Calculated properties

- SrMg5Ir2 (space group Immm): DFT-r2SCAN plasma frequency 4.26 eV, rms Fermi velocity 6.56 ×10⁵ m/s, resistivity times mean free path 19.2 ×10⁻¹⁶ Ω m², lowest plasma frequency 3.95 eV, highest plasma frequency 4.50 eV, resistivity times mean free path along best axis 16.5 ×10⁻¹⁶ Ω m²
- lanthanum scandium vanadium oxide (La2ScVO6) (space group P2_1/c, no. 14): r2SCAN+U distance to the next valence band of its spin 0.00 eV
- zirconium vanadium sulfide (ZrVS4) (space group C2/m, no. 12): r2SCAN+rVV10 colour CIELAB (L*) 66, colour CIELAB (a*) -3, colour CIELAB (b*) 5, colour CIELAB (C*) 6
- C16H13BrO (space group P-1): r2SCAN+rVV10 nearest neighbours (C–H) 1.08 Å, nearest neighbours (C–O) 1.23 Å, nearest neighbours (C–C) 1.34 Å, nearest neighbours (C–Br) 1.90 Å